DFT results

| crystal | case | method | aluminum–nitrogen bond length in the adsorbate [angstrom] | longest carbon-nitrogen bond length in the adsorbate [angstrom] |
|---|---|---|---|---|
| Al(C2H5)(dmap) adsorbed on Al/Cu-terminated η2-CuAl(001) (axes b < c < a) | dmap: 1-dimethylamino-2-propoxide | rev-vdW-DF2 | 2.11 | 1.49 |